Simulation summary

In2GaP2Sb(100) surface [I-4m2, No. 119], t_film = 8.4 Å
functional: DFT (PBEsol)
CBM depth below vacuum: 4.07 eV

Mo3S5Se [P3m1, No. 156], neutral Se antisite on the S site (site 1 of 5), 36-site supercell, all Δμ = 0 relative to the elemental phases
functional: optB88-vdW
remark: doubtful: it includes the strain energy of another functional's geometry
defect formation energy: 0.80 eV

Co5Pd2 [C2/m], (001) surface, 15.1 Å film
functional: r2SCAN meta-GGA
mean nearest-neighbour distance: 2.472 angstrom
geometric slab thickness excluding atomic radii: 14.02 angstrom
shortest interatomic distance d_min: 2.418 angstrom

Cs2TeCl4I2 [I4/mmm]
functional: r2SCAN meta-GGA
direction-averaged hole mass mh (harmonic mean): 2.067 m_e

ZrFe2 [I41/amd, No. 141], biaxially strained by -1.5% in the (001) plane
functional: DFT (PBEsol)
cell length a: 4.818 angstrom
unit-cell edge length c: 7.034 angstrom

Ti2Al [P-62m], (10-10) surface, 13.0 Å film
functional: DFT (PBEsol)
vacuum work function: 3.45 eV

BaRhSbF [P4/nmm, No. 129]
functional: r2SCAN meta-GGA
V/N: 22.9 Å³ per atom

FrK2CrO4 [I-42m], (100) surface, 15.9 Å film
functional: HSE06 hybrid DFT
maximum spin magnetic moment on a single atom: 0.854 μB

Ga6Al2Se5S3 [P3m1], Te substituting for S (site 2 of 3), 1 in 9
functional: r2SCAN meta-GGA
remark: doubtful: it includes the strain energy of another functional's geometry
ΔE_sub: 0.70 eV

ordered Ba0.5Sr1.5Zn [P4mm, No. 99]
functional: r2SCAN meta-GGA
E_form: -0.14 eV per atom

Sr3In3SnGe2H3 [R3, No. 146]
functional: SCAN+rVV10
V/N: 22.4 Å³ per atom

Sb2SnSe5 [P1, No. 1]
functional: rev-vdW-DF2
E_form: -0.17 eV per atom

Y3PdZn3Ge2(10-10) surface [P-62m, No. 189], t_film = 11.8 Å
functional: HSE06 hybrid DFT
DOS within ~0.2 eV of EF: 0.317 states/eV per atom

La10In3Sb3 [P-62m, No. 189], neutral In antisite on the La site (14-fold site), supercell of 32 atoms
functional: DFT (PBEsol)
DOS within ~0.4 eV of EF: 1.132 states/eV per atom

CaZn2Al2 [P4/nmm, No. 129]
functional: rMS-RPBEl
DOS within ~0.4 eV of EF: 0.334 states/eV per atom

TaRu(110) surface [Cmmm, No. 65], t_film = 9.0 Å
functional: r2SCAN+rVV10
vacuum work function: 4.60 eV

Y4Rh [I-42d, No. 122], Pd-on-Rh substitution, on 1 of 6 sublattice sites
functional: DFT (PBEsol)
cell length a: 8.527 angstrom
unit-cell edge length c: 7.857 angstrom
mean dopant-site bond length (CN = 4): 2.698 angstrom
volume change per atom: 0.158 %

TiW8 [I4/mmm]
functional: EAM (force field)
lowest optical phonon frequency at Γ (imaginary shown as negative): 109.0 cm⁻¹

Sr2CaIr(010) surface [Pnma, No. 62], t_film = 4.8 Å
functional: PET-OMat-S (machine-learned potential)
surface energy σ: 0.37 J m⁻²

zirconium diselenide (ZrSe2) [P63mc, No. 186], two-dimensional structure, 3-layer-thick film
functional: rev-vdW-DF2
remark: doubtful: the gap is so narrow that the bands may be inverted
direction-averaged hole mass mh (harmonic mean): 0.176 m_e

Y3Rh2NiIn3(10-10) surface [P-62m, No. 189], t_film = 19.3 Å
functional: r2SCAN+rVV10
DOS within ~0.2 eV of EF: 0.622 states/eV per atom

ordered GeSe0.25Te0.5S0.25 [Cm, No. 8]
functional: B3PW91
remark: doubtful
median optical excitation energy: 2.588 eV

RhPtNiGa(110) surface [F-43m, No. 216], t_film = 4.2 Å
functional: HSE06 hybrid DFT
remark: doubtful
vacuum work function: 4.75 eV

LaLuCu2O6 [R32, No. 155]
functional: LDA+U
remark: doubtful: the cell and its end members may not have kept one structure
formation energy referenced to the R-3c phases of LaCuO3 and LuCuO3: 18.68 meV atom⁻¹

PbMn2Cl6(11-20) surface [P-31m, No. 162], t_film = 12.9 Å
functional: HSE06 hybrid DFT
E_vac − E_VBM: 7.38 eV

CoZn8 [P-62m, No. 189]
functional: DFT (PBEsol)
DOS within ~0.4 eV of EF: 0.482 states/eV per atom
maximum spin magnetic moment on a single atom: 0.000 μB
DOS spin polarization near EF: -33.94 %

iridium diselenide (IrSe2) [Pnma, No. 62], Nb-on-Ir substitution (site 2 of 2), on 1 of 16 sublattice sites
functional: r2SCAN meta-GGA
computed E_gap (HOMO-LUMO): 0.000 eV

YRh2PdGa4 [R-3m, No. 166], neutral Ga antisite on the Pd site, supercell of 32 atoms
functional: rev-vdW-DF2
DOS within ~0.4 eV of EF: 0.462 states/eV per atom

Sr2CuFeO3S(100) surface [P4/nmm, No. 129], t_film = 3.8 Å
functional: r2SCAN meta-GGA
remark: doubtful: a reported test of magnetic order or of stability may not show what is said of it
magnetic moment: 0.61 μB per atom

Nb4Mo [I4/m, No. 87]
functional: optB88-vdW
computed band gap Eg: 0.00 eV

Ta2Mo3 [I4/mmm, No. 139]
functional: AM05
DOS within ~0.4 eV of EF: 0.559 states/eV per atom

Cu8Sb, (110) film, about 11 Å thick, with Au for the outermost Cu
functional: HSE06 hybrid DFT
computed band gap Eg: 0.00 eV